Calculated properties

Formula & Symmetry & Case & Theory & Remark & P–O stretching force constant for the nearest O atom [eV/Å²] & P–O stretching force constant for the 2nd to 3rd nearest O atoms [eV/Å²] & P–O stretching force constant for the 4th nearest O atom [eV/Å²] \\
\hline
wurtzite BeO & P63mc & P on Be's site, charge +1 & PBEsol & from a small supercell, whose images affect the defect strongly; rough, as an atom is too loosely held to be harmonic & 12.1 & 14.3 & 1.0 \\